Calculated properties

TlMo3Se3 (space group P63/m, #176), (10-10) surface | DFT (r2SCAN) | work function: 3.80 eV
SrRu2Sb2 (space group I4/mmm), (001) surface | DFT (r2SCAN) | work function: 2.06 eV
VW4Ge2Si (space group I4/mcm, #140), (411) surface | DFT (r2SCAN) | work function: 4.42 eV
MoAs2S (space group P-1, #2), (001) surface | r²SCAN+rVV10 | work function: 4.67 eV